Q: What does mTASK give for Mg<sub>4</sub>SSe<sub>3</sub> in Amm2 (+3.6% biaxial strain in the (001) plane, other dimensions held)?
A: The electron effective mass is 0.30 electron masses.

Task: estimate the AK13 result for GaSF in P3m1.
Answer: electron effective mass 0.40 electron masses

Task: estimate the rev-vdW-DF2 result for SnGeSe<sub>2</sub> in Pm (-1.5% uniaxial strain along [010]).
Answer: electron effective mass 0.26 electron masses

Task: estimate the HSE06+D3(BJ) result for C<sub>5</sub>H<sub>8</sub>N<sub>4</sub>O<sub>4</sub> in Cc.
Answer: electron effective mass 4.39 electron masses

Q: What does rev-vdW-DF2 give for Mg2Al2Se5 in P-3m1 (+4.5% shear strain between [1-100] and [0001])?
A: The electron effective mass is 0.17 electron masses.

Q: What does r2SCAN+D3(BJ) give for Ga<sub>7</sub>AlS<sub>8</sub> in P3m1?
A: The electron effective mass is 0.67 electron masses.

Q: What does r2SCAN+D4 give for C5H4N2O3Se2 in P-1?
A: The electron effective mass is 2.50 electron masses.

Q: What does r2SCAN+rVV10 give for Li2Bi2ZrO4Se2 in I4/mmm?
A: The electron effective mass is 0.35 electron masses.

Task: estimate the DFT-r2SCAN result for LaLuS<sub>3</sub> in Pnma.
Answer: electron effective mass 1.15 electron masses

Q: What does DFT (LDA) give for boron monosulfide in Fmm2 (on the lattice of BSe)?
A: The electron effective mass is 0.43 electron masses.

Task: estimate the DFT-PBEsol result for Sc2YAlN4 in Cm (remark: doubtful: the gap is so narrow that the bands may be inverted).
Answer: electron effective mass 0.25 electron masses

Task: estimate the r2SCAN+D3(BJ) result for C<sub>4</sub>Br<sub>2</sub>F<sub>6</sub>Te in C2/c (remark: doubtful).
Answer: electron effective mass 3.48 electron masses